Calculated properties

compound & case & theory & E⊥(Mg) at t = 85.83 fs [eV] \\
\hline
hydroxylated MgO(111), with 13.1 bridging OH per nm² & recoil ejection of Mg from the surface, kick along the outward normal to the Mg atom, which has 6 Mg-O bonds to the surface and lies 2.02 Å below the highest atom, 0.91 nm² cell at 0 K, one trajectory after a recoil of 22.13 eV & r2SCAN molecular dynamics & 2.69 \\